Calculated properties

PBEsol run on Al₃Ag₂ in I4/mmm (remark: doubtful) finished: electronic DOS in a window of about ±0.2 eV centered on the Fermi energy = 0.331 states/eV per atom
r²SCAN run on Al₄CoMn₃ in P4/mmm finished: electronic DOS in a window of about ±0.2 eV centered on the Fermi energy = 0.431 states/eV per atom, spin polarisation in the vicinity of the Fermi level = -31.09 %, highest spin moment of any atom = 2.836 Bohr magnetons
r2SCAN+SOC run on ZnZrPd2 in P63/mmc finished: electronic DOS in a window of about ±0.2 eV centered on the Fermi energy = 0.509 states/eV per atom
r²SCAN run on Cu₂CaO₃ in Cmmm finished: electronic DOS in a window of about ±0.2 eV centered on the Fermi energy = 0.322 states/eV per atom